Simulation summary

We ran DFT (PBEsol) on a substitutional Fe impurity at the Mn site ($\mathrm{Fe_{Mn}}$) (5-fold site) in Mn$_{3}$N$_{2}$ [#123] (site fraction 1/24) and found that its D(E) averaged from about 0.4 eV below to about 0.4 eV above E$_{F}$ is 0.671 states/eV per atom, its spin polarisation in the vicinity of the Fermi level is 4.27 %, its cell spin magnetic moment is 0.480 μB and its largest on-site spin moment is 2.478 μB.
When a neutral Cu vacancy (site 5 of 5) in SrMgCu10 [Pmmm] (24-atom cell, from the pure elements) is calculated with MS-PBEl (remark: doubtful: it includes the strain energy of another functional's geometry), the formation energy is 1.12 eV.
We ran BEEF-vdW on a substitutional Nb impurity at the Ta site ($\mathrm{Nb_{Ta}}$) (site 1 of 2) in HfTa$_{3}$C$_{4}$ [#139] (site fraction 1/12) and found that its D(E) averaged from about 0.4 eV below to about 0.4 eV above E$_{F}$ is 0.292 states/eV per atom.
We ran HSE06 hybrid DFT on Au5GaSn4 [P1] and found that its D(E) averaged from about 0.4 eV below to about 0.4 eV above E$_{F}$ is 0.344 states/eV per atom.
When K$_{3}$Au$_{3}$As$_{2}$ [#166] is calculated with PBEsol+D3, the formation energy from the elements is -0.34 eV/atom.
When Ba$_{2}$CuAu$_{4}$Sb$_{3}$ [#115] is calculated with MACE-MPA-0 (machine-learned potential), the atomic volume is 25.9 Å³ per atom.
We ran HSE06 hybrid DFT on Pt4AgZn5 [P4/mmm] (remark: doubtful: it includes the strain energy of another functional's geometry) and found that its formation energy from the elements is -0.59 eV/atom.
We ran SOGGA on Rh$_{6}$CuAl$_{5}$(010) surface [#65] (film 18.8 angstroms in thickness) (remark: doubtful: it includes the strain energy of another functional's geometry) and found that its surface formation energy is 2.49 J m⁻².
We ran r2SCAN meta-GGA on a neutral Pt-on-Ti antisite defect ($\mathrm{Pt_{Ti}}$) (site 1 of 4) in Ti$_{4}$Pt$_{4}$GeSi$_{3}$ [#160] (simulation box of 36 atoms) and found that its mean outward displacement of first-shell atoms from the defect site is 0.047 Å and its maximum change in position of a host atom is 0.290 Å.
We ran HSE06 hybrid DFT on Ir substituting for Cu in CuPN2 [I-42d] (1 in 10) and found that its energy of substitution is 3.68 eV.
When a substitutional Pt impurity at the Ni site ($\mathrm{Pt_{Ni}}$) in awaruite (Ni$_{3}$Fe) (site fraction 1/24) is calculated with DFT (PBEsol), the D(E) averaged from about 0.4 eV below to about 0.4 eV above E$_{F}$ is 0.881 states/eV per atom, the spin polarisation in the vicinity of the Fermi level is -59.51 %, the cell spin magnetic moment is 37.63 μB and the largest on-site spin moment is 2.886 μB.
We ran r2SCAN+rVV10 on Nb$_{2}$WRuO$_{8}$ [#65] and found that its D(E) averaged from about 0.4 eV below to about 0.4 eV above E$_{F}$ is 0.291 states/eV per atom.
We ran r2SCAN meta-GGA on Re substituting for Mg in akimotoite (MgSiO3) [R-3] (1 in 14) (remark: doubtful: differences from other cells or methods may come from unequal k-meshes, smearings or other settings) and found that its largest on-site spin moment is 0.596 μB.
When ZrCuGa [#62] is calculated with DFT-LDA, the D(E) averaged from about 0.4 eV below to about 0.4 eV above E$_{F}$ is 0.691 states/eV per atom.
When ZrTiO$_{4}$(010) surface [#13] (film 5.1 angstroms in thickness) is calculated with PBEsol+U, the ionisation energy is 7.90 eV.
We ran TM on Ca$_{2}$LaAu$_{2}$ [#127] (remark: doubtful) and found that its D(E) averaged from about 0.2 eV below to about 0.2 eV above E$_{F}$ is 0.699 states/eV per atom.
When Cd$_{3}$Zn$_{5}$S$_{5}$Se$_{3}$ [#6] is calculated with r2SCAN meta-GGA, the unit-cell edge length a is 6.934 Å, the b lattice parameter is 3.994 Å and the cell length c is 13.39 Å.
We ran DFT (PBEsol) on CuAl2-type Ta$_{2}$Ni and found that its bulk modulus B is 234 GPa.
When InAl$_{2}$Sb$_{3}$(010) surface [#9] (film 20.0 angstroms in thickness) is calculated with DFT (PBEsol), the ionisation energy is 4.73 eV.
When K$_{2}$YO$_{6}$I(110) surface [#225] (film 11.6 angstroms in thickness) is calculated with r2SCAN+D3(BJ), the ionisation energy is 5.76 eV.
We ran r2SCAN meta-GGA on a substitutional In impurity at the Al site ($\mathrm{In_{Al}}$) in Ti$_{3}$ZnAl [#15] (site fraction 1/6) and found that its D(E) averaged from about 0.4 eV below to about 0.4 eV above E$_{F}$ is 0.871 states/eV per atom.
We ran r2SCAN meta-GGA on Mg2Cd4S2TeSe3 [C2] and found that its formation energy from the elements is -0.86 eV/atom.
We ran DFT (PBEsol) on a neutral Li interstitial in Li3RhH4 [Cmcm] (48-atom cell, from the pure elements) and found that its formation energy is -0.30 eV.
When a neutral Pt-site vacancy ($\mathrm{V_{Pt}}$) in Sc$_{2}$Pt$_{2}$In [#127] (30-atom supercell, referenced to the pure elements) is calculated with r2SCAN+D3(BJ)+SOC (remark: doubtful: it includes the strain energy of another functional's geometry), the formation energy is 2.18 eV.
When a neutral O-site vacancy ($\mathrm{V_{O}}$) (site 5 of 6) in Al$_{4}$GeSiO$_{10}$ [#38] (simulation box of 48 atoms) is calculated with DFT (PBEsol), the theoretical largest spacing between adjacent energy levels near the Fermi level is 3.487 eV and the theoretical gap between the highest occupied and lowest unoccupied levels is 3.487 eV.
We ran WC on the (110) surface of NbVMo2 [Fm-3m] (8.8 Å film) and found that its workfunction is 4.19 eV.
When a neutral O-site vacancy ($\mathrm{V_{O}}$) (site 1 of 4) in HfSn$_{3}$O$_{8}$ [#3] (24-atom supercell, referenced to the pure elements) is calculated with DFT (PBEsol), the formation energy is 4.15 eV.
We ran HSE06+D3 on Bi$_{4}$SSe$_{5}$ [#8] and found that its mass per unit volume is 7.300 g/cm3, its avg. NN distance r$_{NN}$ is 2.842 Å, its unit-cell edge length a is 19.76 Å, its b lattice parameter is 4.113 Å, its cell length c is 7.122 Å and its lattice angle β of the conventional cell is 96.97 deg.
We ran HSE06 hybrid DFT on MgPt$_{2}$Al(100) surface [#139] (film 8.2 angstroms in thickness) and found that its theoretical E$_{g}$ is 0.00 eV.
When a (100) slab of V$_{6}$Mo (around 9 Å thick, {332} surface in the parent cubic setting, substitutional Ti on the outermost V sites) is calculated with r2SCAN meta-GGA, the D(E) averaged from about 0.2 eV below to about 0.2 eV above E$_{F}$ is 1.511 states/eV per atom.
When Cs$_{2}$Y$_{2}$S$_{3}$Te(11$\bar{2}$0) surface [#156] (film 4.1 angstroms in thickness) is calculated with PET-OMAD-S (machine-learned potential), the surface formation energy is 0.35 J m⁻².
We ran r2SCAN meta-GGA on a neutral Rh-site vacancy ($\mathrm{V_{Rh}}$) (next to 2 Ni and 10 Rh) in Rh$_{7}$Ni [#225] (simulation box of 32 atoms) and found that its mean outward displacement of first-shell atoms from the defect site is -0.017 Å and its maximum change in position of a host atom is 0.019 Å.